Simulation summary

WC gives In4Sc3Lu (I4/mmm) (remark: doubtful: it includes the strain energy of another functional's geometry) an alloy formation enthalpy from the P4/mmm parent compounds ScIn and LuIn of 6.485 meV/atom.